First-principles data

| compound | space group | method | ε_2 at 3 eV excluding the intraband (Drude) term | ε_2 at 5 eV excluding the intraband (Drude) term |
|---|---|---|---|---|
| Ca1 Cu2 Ga5 | Immm, no. 71 | DFT-r2SCAN | 13 | 5.2 |
| zinc-blende HgS | - | r2SCAN+rVV10 | 7.1 | 4.1 |